DFT results

At the r²SCAN+rVV10 level, CsRbCd2F6 [P4/mmm] shows a volume per atom of 17.3 Å³/atom.